Computed values

Ag2 Ba1 La1 Zn2 (space group P3̄m1, No. 164); DFT-r2SCAN; atomic volume 26 A^3/atom